DFT results

When the (11-1) monoclinic IrSi2 surface (space group C2/m, monoclinic) is calculated with PET-MAD, on structures that it relaxed and DFT didn't (remark: on (11−1), nearest to Ir and Si), the energy of CH4's fragments side by side by a learned potential, which relaxed the structures is -0.07 eV. When the (001) monoclinic BaPaRhIr surface (space group P21/m, monoclinic) is calculated with r²SCAN, the work function is 1.7 eV. When Si: silicon with 1 B and 1 C added, in charge state +1, structure 32946a is calculated with our DFT code (PBEsol), the energy from the start is 0.21 eV. We ran r2SCAN-D4 on K on framework Al in siliceous CHA zeolite with 2 Ge and found that its binding of N2 is 27.3 kJ/mol, its binding of CO2 is 45.9 kJ/mol and its largest sphere that passes is 3.6 Å. When triclinic Rb26Si6O25 (space group P-1, triclinic) is calculated with r²SCAN, the volume is 22 Å³ per atom. We ran VASP (PBEsol with hybrid band edges) on 4H-SiC, doped with 10^18.8 cm⁻³ Al, grown at 2200 °C with anion share 1 and found that its log10 of the holes per cm³ is 16.46, its acceptor level is 0.354 eV, its log10 of the compensating charge per cm³ is 15.35 and its supersaturation is -1.26 eV. We ran r2SCAN+rVV10 on trigonal Ge9As (space group P3m1, trigonal) and found that its volume is 22 Å³ per atom. We ran PBEsol on the (110) InP substrate covered with 3 atomic planes of MgS followed by Ca and found that its work of separation is 1.19 J/m².